tetragonal GeO2, (Al_Ge + Si_Ge) complex, defect charge of -1 | r²SCAN (remark: such values missed their lab check) | initial-state ΔE_B(Ge 2p), defective minus perfect crystal, for a single atom 4.3 Å from the defect centre (lower signed value of 2 site types there) -0.43 eV | initial-state ΔE_B(Ge 2p) w.r.t. perfect crystal (one atom at r = 4.3 Å from defect center, higher-valued of 2 site types at this r) -0.17 eV
gaseous SrMe, name: methylstrontium | binary-encounter-Bethe (BEB) theory on G0W0 levels//ωB97X-D3(BJ) (remark: this method missed its lab check) | σ_max (total electron-impact ionization) 10.1 Å²